Simulation summary

formula  system  functional  d(Si–Si) at the TS (bond formed) [Å]  d(Cl–H) at the TS (bond formed) [Å]  d(Si–Cl) at the TS (bond cleaved) [Å]  d(Si–H) at the TS (bond cleaved) [Å]  lower bound on the imaginary frequency of the transition state [1/cm]
Si(110):H  reaction SiHCl3(g) + H* → SiHCl2* + HCl(g) (exchange with a surface group; the two bonds swap partners) at a surface Si atom, 1.25 nm² surface cell  r2SCAN+rVV10  2.66  1.74  2.69  1.83  813